At the HSE12s level, V_Pd (q = 0) (site 2 of 4) in tetragonal Y2ZrPd9 in P4/mmm, no. 123 (24-atom cell) shows a DOS within ~0.4 eV of E_F of 0.207 states/eV per atom.

At the r²SCAN level, V_Ge (q = 0) (site 3 of 4) in orthorhombic SnSi7Ge8 in Amm2, no. 38 (32-atom cell, from the pure elements) shows an E_form of 2.81 eV.

According to DD-r²SCANH, monoclinic Al5P4As in Cm, no. 8 has a computed widest gap in the density of states around E_F of 2.499 eV and a computed HOMO-LUMO gap of 2.499 eV.

According to r²SCAN, Cd_Mn in monoclinic SrMnF5 in C2/c, no. 15 (1 in 4) (remark: not the ground state) has a net spin magnetic moment per cell of 11 Bohr magnetons and a maximum spin magnetic moment on a single atom of 3.156 Bohr magnetons.

According to GGA-PBEsol, V_Sr (q = 0) (site 1 of 2) in trigonal Sr3Ti2SnO9 in P-3m1, no. 164 (30-atom cell) has an avg. 1NN radial relaxation around the defect (+ outward, − inward) of 0.049 Å and a largest displacement of a host atom of 0.104 Å.

At the SevenNet-0 (machine-learned potential) level, Mg substituting for Sb in BaAgSbSe3 in P21/m (1 in 4) shows a ΔE_sub of -1.88 eV.

At the GGA-PBEsol level, orthorhombic Mg2GaSbN4 in Pmc21, no. 26 shows an average volume per atom of 13.0 Å³ per atom.

According to r²SCAN, the monoclinic Pb3S2Te(010) surface in C2/c, no. 15 (19.5 Å film) has an electron affinity χ of 4.15 eV.